Crystal & Space group & Case & Functional & Calculated largest energy gap near the Fermi level [eV] & Calculated gap between the highest occupied and lowest unoccupied levels [eV] & net spin magnetic moment per cell [Bohr magnetons] & Maximum local spin moment [Bohr magnetons] \\
\hline
MgY$_2$HfO$_6$ & R3 & neutral Y vacancy (site 2 of 2), 40-atom simulation cell & HSE06 & 4.153 & 1.774 & 3 & 0.726 \\